Simulation summary

With r²SCAN+rVV10, we obtain for a Cr adatom on Ru(0001) (remark: functionals disagree on its spin) a nearest-neighbor Ru distance at the saddle point of the minimum-barrier hop of 2.51 Å, a perpendicular height at the transition state for the most favourable hop, referenced to the clean surface's highest atom of 2.08 Å, a Bader partial charge at the lowest-barrier hop's transition state of 0.60 e and a size of the adatom's Hirshfeld spin moment at the activated state of the easiest hop of 4.20 Bohr magnetons.